First-principles data

We ran r2SCAN on MnPd6Cu2 in C2/m and found that its field gradient Vzz (Mn) is -0.35 ×10²¹ V/m², its field gradient's asymmetry (Mn) is 0.43, its quadrupole coupling size (Mn) is 2.80 MHz, its highest NQR line (Mn) is 0.813 MHz, its field gradient Vzz (Cu) is 0.39 ×10²¹ V/m² and its field gradient's asymmetry (Cu) is 0.72.
When La6PtSe3S2 in C2/m, #12 is calculated with r2SCAN+rVV10, the permittivity at 633 nm (ε1) is -1.2 and the permittivity at 633 nm (ε2) is 3.5.